Simulation summary

GaN in the layered hexagonal phase constrained to stay flat, with As replacing 2.08% of the anions (fully relaxed Ga48N47As supercell) was studied in r2SCAN+rVV10, where its Bader charge of Ga (average) equals 1.69 e, its Bader charge of N (average) equals -1.70 e and its Bader charge of As (average) equals -1.04 e. Within r2SCAN+rVV10, Be/Hf co-doped zinc-blende GaN (16.7% Be and 16.7% Hf, as fractions of cation sites) (no applied stress, one SQS realization with cell contents Ga32Be8Hf8N48) is found to have a Bader charge of Ga (average) of 1.62 e, a Bader charge of Hf (average) of 2.31 e, a Bader charge of Be (average) of 1.73 e and a Bader charge of N (average) of -1.76 e. Within r2SCAN+rVV10, Ca/Sn co-doped zinc-blende GaN (12.5% Ca and 12.5% Sn, as fractions of cation sites) (no applied stress, one SQS realization with cell contents Ga36Ca6Sn6N48) is found to have a Bader charge of Ga (average) of 1.63 e, a Bader charge of Sn (average) of 1.98 e, a Bader charge of Ca (average) of 1.45 e and a Bader charge of N (average) of -1.65 e. sphalerite-type GaN with Sb occupying 16.7% of the cation sublattice (no applied stress, one SQS realization with cell contents Ga40Sb8N48) was studied in r2SCAN+rVV10, where its Bader charge of Ga (average) equals 1.64 e, its Bader charge of Sb (average) equals 1.52 e and its Bader charge of N (average) equals -1.62 e. Within r2SCAN+rVV10, layered hexagonal (held flat) GaN with Mg on 8.33% of the cation sites and Zr on 8.33% of the cation sites (clamped to the wurtzite phase's (0001) plane at -2% biaxial strain, one quasi-random Ga40Mg4Zr4N48 cell) is found to have a Bader charge of Ga (average) of 1.68 e, a Bader charge of Mg (average) of 1.70 e, a Bader charge of Zr (average) of 2.32 e and a Bader charge of N (average) of -1.73 e. zinc blende GaN with Mg on 8.33% of the cation sites and Ta on 4.17% of the cation sites (stress-free, one quasi-random Ga42Mg4Ta2N48 cell) was studied in r2SCAN+rVV10, where its Bader charge of Ga (average) equals 1.64 e, its Bader charge of Ta (average) equals 2.50 e, its Bader charge of Mg (average) equals 1.69 e and its Bader charge of N (average) equals -1.68 e. Within r2SCAN+rVV10, the antipolar Pbca phase of Hf0.5Zr0.5O2 with Ga substituted on 12.5% of the cation sites and 3.12% of the O sites vacant for charge compensation (coherent with the (001) plane of the polar phase at +2% biaxial strain, in its own most stable orientation, one SQS supercell (Hf14Zr14Ga4O62)) is found to have a Bader charge of Ga (average) of 2.00 e, a Bader charge of Hf (average) of 2.72 e, a Bader charge of Zr (average) of 2.68 e and a Bader charge of O (average) of -1.35 e.